Computed values

r²SCAN + T-matrix and Boltzmann transport predicts that a Na-for-In substitution in bixbyite In$_2$O$_3$ (In site with C2 symmetry, charge state -2, free-carrier scattering neglected, defect concentration 1 × 10²⁰ cm⁻³) (remark: this method missed its lab check on dopants that give free carriers; the defect's scattering is probably a little low; the change in the bonds probably reaches beyond the atoms calculated) has a suppression of the phonon thermal conductivity at 300 K of 9.1 % and a thermal resistivity increment ΔW (300 K) of 7.4 m K/kW.
HSE06 (partly with r²SCAN force constants) + T-matrix and Boltzmann transport gives substitutional Te in Ge-I (charge state +1, 1 unpaired electron, free-carrier scattering neglected, defect concentration 1 × 10²⁰ cm⁻³) (remark: the same calculation in r2SCAN missed its lab check on dopants that give free carriers; leaves out scattering by the defect's spin or reorientation; from a small supercell, whose images affect the defect strongly) a suppression of the phonon thermal conductivity at 300 K of 39 % and a thermal resistivity increment ΔW (300 K) of 9.8 m K/kW.
r²SCAN + T-matrix and Boltzmann transport predicts that a Fe-for-C substitution in zincblende SiC (net charge +3, 3 unpaired e⁻, Fe relaxes off-site to a V-Fe_i-like complex, 1E20 defects/cc, no scattering by free electrons or holes) (remark: this method missed its lab check on dopants that give free carriers; the defect's scattering is probably a little low; leaves out scattering by the defect's spin or reorientation; may not be converged in the phonon mesh) has a suppression of the phonon thermal conductivity at 300 K of 64 % and a thermal resistivity increment ΔW (300 K) of 3.5 m K/kW.